First-principles data

We ran GGA-PBE on the (001) surface of Sn (#64) (12.9-Å-thick slab) (remark: doubtful) and found that its mean density of states in a window of roughly ±0.2 eV centred on E_F is 0.621 states/eV per atom.

When the (100) surface of ordered W0.5Mo0.5Si2 (#12) (11.7-Å-thick slab) is calculated with GGA-PBE, the mean density of states in a window of roughly ±0.2 eV centred on E_F is 0.389 states/eV per atom.

When TiSn2Se6 (C2/m) is calculated with LDA, the mean density of states in a window of roughly ±0.2 eV centred on E_F is 0.292 states/eV per atom.

We ran rev-vdW-DF2 on a sheet of NbSnS2Se2 (Cm) (2 layers) and found that its mean density of states in a window of roughly ±0.2 eV centred on E_F is 0.417 states/eV per atom.

We ran GGA-PBE on Mn2P2S3Te3 (Cm) and found that its mean density of states in a window of roughly ±0.2 eV centred on E_F is 0.299 states/eV per atom, its DOS spin polarization near E_F is 43.90 % and its max. atomic spin moment m_s is 4.410 Bohr magnetons.

We ran LDA on a (100) thin film of Pt2Ni3 (roughly 8 Å in thickness, a {211} face of the cubic parent, outermost platinum substituted with palladium) and found that its mean density of states in a window of roughly ±0.2 eV centred on E_F is 1.569 states/eV per atom, its DOS spin polarization near E_F is -69.64 % and its max. atomic spin moment m_s is 0.802 Bohr magnetons.

When the (110) surface of ordered CdS0.5Se0.5 (#123) (8.3-Å-thick slab) is calculated with GGA-PBEsol, the mean density of states in a window of roughly ±0.2 eV centred on E_F is 0.139 states/eV per atom.

We ran GGA-PBE on hcp Ag (P63/mmc) and found that its mean density of states in a window of roughly ±0.2 eV centred on E_F is 0.285 states/eV per atom and its mean Fermi speed is 13.17 10⁵ m/s.

When the (110) surface of B2 RuAl (#221) (8.4-Å-thick slab) is calculated with r²SCAN, the mean density of states in a window of roughly ±0.2 eV centred on E_F is 0.808 states/eV per atom.

When PtPdGeSi (#26) is calculated with GGA-PBE, the mean density of states in a window of roughly ±0.2 eV centred on E_F is 0.282 states/eV per atom, the modulus of rigidity (Hill average) is 56.78 GPa and the E_VRH is 150.4 GPa.

We ran GGA-PBE on the (110) surface of WGeSi (P4/mmm) (9.2 Å film) (remark: doubtful) and found that its mean density of states in a window of roughly ±0.2 eV centred on E_F is 0.505 states/eV per atom.

We ran r²SCAN on the (11-20) surface of PdPtF6 (R-3) (5.3 Å film) and found that its mean density of states in a window of roughly ±0.2 eV centred on E_F is 1.116 states/eV per atom.

When the (100) surface of LaScSb (#139) (9.0-Å-thick slab) is calculated with GGA-PBEsol, the mean density of states in a window of roughly ±0.2 eV centred on E_F is 1.523 states/eV per atom.

When the (100) surface of TiNiSi2 (Pmmn) (7.7 Å film) is calculated with LDA, the mean density of states in a window of roughly ±0.2 eV centred on E_F is 0.563 states/eV per atom.

When the (11-20) surface of Si2CGe (P3m1) (5.2 Å film) is calculated with GGA-PBE, the mean density of states in a window of roughly ±0.2 eV centred on E_F is 0.492 states/eV per atom.

We ran PBE+SOC on the (100) surface of epsilon-HfH2 (3.5-Å-thick slab) and found that its mean density of states in a window of roughly ±0.2 eV centred on E_F is 0.527 states/eV per atom.